DFT results

formula & case & theory & remark & result \\
\hline
clean (111) facet of Cu & reaction Ru(tmm)(CO)3 → Ru(tmm)(CO)2* + CO* (Ru(tmm)(CO)3 = tricarbonyl(trimethylenemethane)ruthenium) at a full inhibitor layer of butylamine (bound by BuNH2 → C4H10N* + ½ H2; 6.1 per nm²), at a gas pressure of 10 Pa, in a 1.48 nm² simulation cell & transition-state theory on rev-vdW-DF2//r2SCAN+rVV10 & not checked against measurements; a surface atom is drawn up, over an unknown barrier; from a constrained structure, not a true saddle; the final products' energy is unknown; with estimated vibrations & log10(r$_{net}$ / s⁻¹) per site at 150 °C, competing reactions neglected -57.2; log10(r$_{net}$ / s⁻¹) per site at 250 °C, competing reactions neglected -46.5; log10(r$_{net}$ / s⁻¹) per site at 350 °C, competing reactions neglected -39.1 \\
clean (0001) facet of Ru & reaction Cu(hfac)2 → C10HCuF12O4* + H* (by C-H scission; Cu(hfac)2 = bis(hexafluoroacetylacetonato)copper) at a full inhibitor layer of (dimethylamino)trimethylsilane (bound by SiMe3(NMe2) → SiC5H14N* + ½ H2; 1.9 per nm²), supercell area of 1.57 nm² & r2SCAN+rVV10 & an unconfirmed saddle; the inhibitors move aside, over an unknown barrier & TS bond length of the reacting C–H pair 1.70 Å; TS bond length of the reacting H–Ru pair 1.64 Å; TS bond length of the reacting C–Ru pair 2.25 Å \\
a-SiO$_{2}$ slab with 4.1 surface OH per nm² & reaction [C4H12NSi]* + RuCpEt(CO)2 → [C4H12NSi]Ru(C5H5)Et(CO)* + CO (RuCpEt(CO)2 = dicarbonyl(cyclopentadienyl)(ethyl)ruthenium) at a full inhibitor layer of bis(dimethylamino)dimethylsilane (bound by SiMe2(NMe2)2 + H* → SiC4H12N* + C2H7N; 2.1 per nm²), supercell area of 1.45 nm² & r2SCAN+rVV10 & not checked against measurements; one patch of a glass that a learned potential made; the slab has a lower form & E(adsorbed products) − E(separated reactants) 0.96 eV; reaction energy including product desorption, relative to the separated reactants 1.14 eV \\
bare W(110) & reaction [C4H9S]* + SiH2I2 → I* + [C4H9S]SiH2I* at a full inhibitor layer of butanethiol (bound by BuSH → C4H9S* + ½ H2; 6.1 per nm²), less one molecule per cell,, 1.48 nm² cell, gas at 10 Pa & transition-state theory on rev-vdW-DF2//r2SCAN+rVV10 & not checked against measurements; a product has no bond to the surface, and might desorb; from a constrained structure, not a true saddle; other bonds change too; the reference layer relaxed to a lower form; the top may be a constrained point on the way into the layer; with estimated vibrations & log10(r$_{net}$ / s⁻¹) per site at 250 °C, competing reactions neglected 1.4; log10(r$_{net}$ / s⁻¹) per site at 400 °C, competing reactions neglected 1.1; log10(r$_{net}$ / s⁻¹) per site at 550 °C, competing reactions neglected 0.8 \\
clean TiN (100) facet & reaction [CH3O]* + Mo(cht)(CO)3 → [CH3O]Mo(cht)(CO)2* + CO (Mo(cht)(CO)3 = tricarbonyl(cycloheptatriene)molybdenum) at a full inhibitor layer of trimethoxy(propyl)silane (bound by Si(nPr)(OMe)3 → SiC5H13O2* + CH3O*; 1.7 per nm²), less one molecule per cell,, at a gas pressure of 10 Pa, in a 1.78 nm² simulation cell & transition-state theory on r2SCAN+rVV10 & not checked against measurements; a spectator ligand has slipped on or left its metal; an unconfirmed saddle; with estimated vibrations & Arrhenius activation energy at 250 °C, relative to the adsorbed state 1.35 eV; log10(A / s⁻¹) for the reaction from the adsorbed state at 250 °C 13.1; log k (base 10, k in s⁻¹) for the surface reaction from the adsorbed state at 250 °C 0.1; common logarithm of the rate coefficient for the reverse process (per second) at 250 °C 10.8; log10 of the reactive uptake coefficient at 250 °C -4.5 \\
a-HfO$_{2}$ slab with 6.7 surface OH per nm² & reaction [C2H5S2]* + HfCl4 → Cl* + [C2H5S2]HfCl3 at a full inhibitor layer of 1,2-ethanedithiol (bound by ethanedithiol + OH* → C2H5S2* + H2O; 3.3 per nm²), supercell area of 1.19 nm² & optB88-vdW//r2SCAN+rVV10 & not checked against measurements; one patch of a glass that a learned potential made & E(adsorbed products) − E(separated reactants) -1.21 eV \\
amorphous Si$_{3}$N$_{4}$ with surface densities of 4.3 NH$_{2}$ and 4.3 NH per nm² & bis(ethylcyclopentadienyl)ruthenium adsorbed on a full inhibitor layer of (3-aminopropyl)triethoxysilane (bound by APTES → SiC9H22NO3* + H*; 1.7 per nm²), supercell area of 1.16 nm² & transition-state theory on ωB97M-V//r2SCAN+rVV10 & not checked against measurements; one patch of a glass that a learned potential made; the reference layer relaxed to a lower form; the slab has a lower form; with estimated vibrations & Arrhenius activation energy of molecular desorption at 250 °C 0.99 eV; common logarithm of k$_{des}$ in s⁻¹ for the molecularly adsorbed species leaving intact at 150 °C 6.4; common logarithm of k$_{des}$ in s⁻¹ for the molecularly adsorbed species leaving intact at 250 °C 8.7; common logarithm of k$_{des}$ in s⁻¹ for the molecularly adsorbed species leaving intact at 350 °C 10.2 \\
a-Al$_{2}$O$_{3}$ slab with 7.2 surface OH per nm² & reaction O-H* + MoO2(acac)2 → O-MoO2(acac)* + Hacac (MoO2(acac)2 = bis(acetylacetonato)dioxomolybdenum) at a full inhibitor layer of bis(dimethylamino)dimethylsilane (bound by SiMe2(NMe2)2 + H* → SiC4H12N* + C2H7N; 1.8 per nm²), at a gas pressure of 10 Pa, in a 1.11 nm² simulation cell & transition-state theory on ωB97M-V//r2SCAN+rVV10 & not checked against measurements; one patch of a glass that a learned potential made; the slab has a lower form; with estimated vibrations & activation energy from the local Arrhenius slope for gaseous product desorption at 250 °C 0.53 eV; log10 k$_{des}$ (k$_{des}$ in s⁻¹) for the gaseous product at 250 °C 12.8 \\